First-principles data

Heusler MnCo2Si (Fm-3m), In substituting for Mn, 1 in 8 by r²SCAN -> near-Fermi-level density of states (DOS, window half-width ≈ 0.4 eV) 0.330 states/eV per atom, M_tot per cell 36 μB, maximum site-projected spin moment 3.212 μB
ZrNi5Al4 (No. 123), (110) facet, slab thickness = 6.1 Å by PBEsol -> surface energy per unit area 1.75 J m-2
HfCoAl (No. 157) by MS-PBEl -> near-Fermi-level density of states (DOS, window half-width ≈ 0.4 eV) 0.679 states/eV per atom
Al8C3N4 (No. 166), substitutional As impurity at the Al site (next to 1 N), 1 out of 24 by PBEsol -> near-Fermi-level density of states (DOS, window half-width ≈ 0.4 eV) 0.127 states/eV per atom
Co3In2O8 (No. 12) by HSE12s -> maximum site-projected spin moment 0.294 μB
LaScGa2 (No. 123), substitutional Ba impurity at the La site, 1 out of 8 by HSE06 -> near-Fermi-level density of states (DOS, window half-width ≈ 0.4 eV) 0.474 states/eV per atom
Ag2SnSe3 (No. 43) by LDA (remark: doubtful: it includes the strain energy of another functional's geometry) -> E_form -0.16 eV per atom
CuAl4 (No. 166), (0001) facet, slab thickness = 11.1 Å by PBEsol -> surface energy per unit area 0.88 J m-2
Ti3NbC2N2 (No. 160) by PBEsol -> bulk modulus K 292 GPa
RbNaCuP (P21/m), neutral P vacancy, 32-atom cell by r2SCAN+D3(BJ)-ATM (remark: doubtful: the result may have an error that comes from the set-up or the analysis) -> maximum site-projected spin moment 0.032 μB
CaSn2O3 (No. 62), substitutional N impurity at the O site (site 2 of 2), 4.17% N-doped by HSE06+D3(BJ) -> theoretical largest energy gap near the Fermi level 0.943 eV, theoretical E_gap (HOMO-LUMO) 0.818 eV, M_tot per cell 1 μB, maximum site-projected spin moment 0.523 μB
ordered Sr0.5Ca0.5I2 (No. 10), atomically thin sheet, 1L by HISS+SOC (remark: doubtful) -> electron effective mass m* 0.51 m₀